At the RPBE on rescaled r2SCAN geometries level, cleavage on the (110) plane of Au (Fm-3m) (stepped cleavage surface, 2.92 Å × 8.25 Å surface cell) (remark: not checked against measurements) shows a work of cleavage into two relaxed surfaces with the energetically most favourable structure found at the r2SCAN level of 1.21 J m⁻².